Simulation summary

1. Sr2Pt4ZnAs3 [P-4m2]: DFT-r2SCAN crystallographic density D_x 10.5 g cm⁻³
2. Au2BiP2 [Cmcm]: DFT-r2SCAN crystallographic density D_x 10.4 g cm⁻³
3. Ca2NiTiO6 [R-3]: r²SCAN+U crystallographic density D_x 4.47 g cm⁻³
4. BaVSi2O7 [I4/m]: r²SCAN+U crystallographic density D_x 4.14 g cm⁻³ [experimental value: BaVSi2O7 (suzukiite, Ama2): density 4.03 g/cm³ (from X-ray cell; natural, contains about 3.2% SrO)]
5. Bi5O7I [C2/m]: r²SCAN+rVV10 crystallographic density D_x 8.76 g cm⁻³
6. Sr2MnNbO6 [C2/m]: r²SCAN+U crystallographic density D_x 5.55 g cm⁻³
7. FeCO3 [C2/c]: r²SCAN+U crystallographic density D_x 3.93 g cm⁻³ [experimental value: FeCO3 (siderite, R-3c): density 3.9 g/cm³ (specific gravity)]
8. FeGe2 [P4/mmm]: DFT-r2SCAN crystallographic density D_x 7.28 g cm⁻³ [experimental value: FeGe2 (tetragonal, I4/mcm): density 7.7 g/cm³]
9. WTe2 [Pmn21]: r²SCAN+rVV10 crystallographic density D_x 9.23 g cm⁻³ [experimental value: density 9.43 g/cm³ (orthorhombic, 298 K)]
10. TiWMoMn [F-43m]: DFT-r2SCAN crystallographic density D_x 10.9 g cm⁻³
11. AcCo4O8 [C2/m]: r²SCAN+U crystallographic density D_x 6.11 g cm⁻³, heat of formation with spin-orbit effects included -1.649 eV/atom
12. Au6ZnAl [P-6m2]: DFT-r2SCAN (remark: elastically unstable) crystallographic density D_x 15.9 g cm⁻³
13. LaNb7O19 [P321]: DFT-r2SCAN (remark: elastically unstable) crystallographic density D_x 5.33 g cm⁻³
14. La2Pd5Sn2 [P4/mmm]: DFT-r2SCAN crystallographic density D_x 9.09 g cm⁻³
15. SiO2 [P2/c]: DFT-r2SCAN crystallographic density D_x 1.76 g cm⁻³ [experimental value: SiO2 (phase not stated): density 2.66 g/cm³ (specific gravity)]
16. C6H12N2O6P2Zn2 [P2_1/c]: r²SCAN+rVV10 (remark: elastically unstable) crystallographic density D_x 2.48 g cm⁻³